First-principles data

triclinic Ag3LiC2O6 in P1, triclinic / DFT-PBEsol (remark: doubtful: the cell and its end members may not have kept one structure) / Ag2CO3–Li2CO3 mixing energy (P21/m endmembers as reference) 18.70 meV/atom
triclinic AgLi3C2O6 in P1, triclinic / DFT-PBE (remark: doubtful: it includes the strain energy of another functional's geometry) / Ag2CO3–Li2CO3 mixing energy (P21/m endmembers as reference) 15.45 meV/atom